Computed values

When Mg4As3 [I-43d] is calculated with HSE, the density of states within about 0.4 eV of the Fermi level is 0.465 states/eV per atom. We ran GGA-PBEsol on a Mn atom occupying a Zr lattice site (site 1 of 2) in Zr3NbC4 [Cmmm] (on 1 of 12 sublattice sites) and found that its density of states within about 0.4 eV of the Fermi level is 0.286 states/eV per atom, its spin polarisation near the Fermi level is -0.02 %, its net spin moment of the cell is 2.509 μB and its largest spin moment on one atom is 2.498 μB. We ran SOGGA on a neutral missing Sc atom (15-fold site) in Sc3Pd2Zn7 [C2/m] (36 atoms per supercell) and found that its density of states within about 0.4 eV of the Fermi level is 0.663 states/eV per atom. We ran rev-vdW-DF2 on Sn6AsP2Se6 [C2/m] and found that its density of states within about 0.4 eV of the Fermi level is 0.277 states/eV per atom and its energy of mixing from Sn2PSe2 and Sn2AsSe2 in the R-3m structure is 1.302 meV/atom. When Rb2RhF6(11-20) surface [P-3m1] (8.8 Å thick) is calculated with r²SCAN, the surface energy is 0.36 J/m². We ran HISS on the (100) surface of Ni4ZnAl [C2/m] (11.5 Å film) and found that its density of states within about 0.2 eV of the Fermi level is 0.409 states/eV per atom. We ran LDA on a neutral Zn-on-Cu antisite in Cu2ZnSnSe2Te2 [Fmm2] (32-atom cell) and found that its density of states within about 0.4 eV of the Fermi level is 0.209 states/eV per atom. In experiments on GeTe (R3m), the work function is 4.8 eV (2e+20 carriers per cm³, p-type, from Al-Al2O3-GeTe junction, tunnelling). We ran vdW-DF-C09 on a two-dimensional structure of GeTe [P3m1] (3-layer) (remark: doubtful) and found that its work function is 4.67 eV. When GdNbO4 [P2/c] is calculated with GGA-PBEsol, the mean distance from Nb to its 6 nearest neighbours is 2.024 Å. We ran r²SCAN+D3(BJ)-ATM on AuCuAgIn4 [P1] and found that its density of states within about 0.4 eV of the Fermi level is 0.360 states/eV per atom. When La2Mn2CGe2(010) surface [C2/m] (10.2 Å thick) is calculated with HSE, the computed band gap is 0.00 eV. We ran HSE on TiTa2Nb2(110) surface [C2/m] (4.3 Å thick) (remark: doubtful: it includes the strain energy of another functional's geometry) and found that its surface energy is 2.58 J/m².